Calculated properties

the gas-phase dissociative ionization e⁻ + AuCl(C2H4) → Au(C2H4)⁺ + Cl + 2 e⁻
functional: ωB97M-V//ωB97X-D3(BJ)
remark: not checked against measurements
thermochemical onset at 0 K: 11.17 eV

gaseous SMe, name: methanethiyl radical
functional: r2SCAN-D4//ωB97X-D3(BJ)
AIE: 9.08 eV

amorphous In-Ga-Zn-O (In:Ga:Zn = 1:2:1), Ga atom (bonded to 5 O; 3.70 Å from the defect) at an O vacancy holding one H (charge -1; as H on metal; the missing O was bonded to 1 Ga and 3 Zn; nearest metals Zn at 1.7 Å, Zn at 1.8 Å, Zn at 2.3 Å, Ga at 2.8 Å and In at 3.5 Å)
functional: r2SCAN
remark: such values missed their lab check; a learned potential made the glass; metals trap two of the electrons, and in HSE06 such forms are almost never as stable as charge +1; the sign means little, as η is near 1
gallium-71 quadrupolar coupling C_Q: -9.0 MHz
η_Q: 0.93

non-crystalline Ga-Zn oxide of metal composition Ga:Zn = 1:5, Zn atom (bonded to 4 O at 1.93 to 2.05 Å) (the higher in coupling of 2 such), quenched structure 2, no defects
functional: r2SCAN
remark: such values missed their lab check; a learned potential made the glass
⁶⁷Zn quadrupole coupling C_Q (eQV_zz/h): 21.2 MHz
η_Q: 0.73